DFT-PBEsol predicts that monoclinic Al3InO6 (space group Cm, #8) has an average nearest-neighbor distance at the 5-coordinate In site of 2.086 angstrom. PBE+D3(BJ) predicts that In2Sb2SeTe5 (space group Cm) has an average nearest-neighbor distance at the 5-coordinate In site of 3.024 angstrom. DFT-r2SCAN gives Ni3Sn2In2 (space group C2/m) an average nearest-neighbor distance at the 5-coordinate In site of 2.678 angstrom.